[DFT (r2SCAN)] gamma-TiAl (P4/mmm, No. 123): density of states within about 0.2 eV of the Fermi level = 1.071 states/eV per atom, mean Fermi velocity = 2.998 10⁵ m/s
[DFT (r2SCAN)] Zn2Sn2GeO8 (C2, No. 5): volume = 11.7 Å³ per atom
[hybrid DFT (HSE06)] V5Ga (Cmmm, No. 65), at the lattice parameters of V5Si (remark: without LO-TO splitting): highest zone-center phonon frequency = 356 cm⁻¹
[hybrid DFT (HSE06)] LaRu2In2B (P4/mmm): calculated band gap = 0.00 eV
[hybrid DFT (HSE06)] Y2HfAs3 (P-3m1, No. 164), at the lattice parameters of Y2HfP3: calculated band gap = 0.00 eV
[DFT (r2SCAN)] YCuS2 (P3m1, No. 156), at the lattice parameters of YCuSe2: calculated band gap = 1.81 eV
[PBEsol+D3(BJ)] zinc-blende BeSe (F-43m), at 20 GPa: calculated band gap = 1.93 eV [measured: BeSe (adamantine, F-43m) at ambient pressure: band gap 4.3 eV (300 K)]
[r2SCAN+D3(BJ)] VMoNbS6 (Cm, No. 8), (001) in-plane biaxial strain of +1%: longest distance from Nb to its first shell of neighbours = 2.467 Å, strain normal to the (001) plane = -0.381 %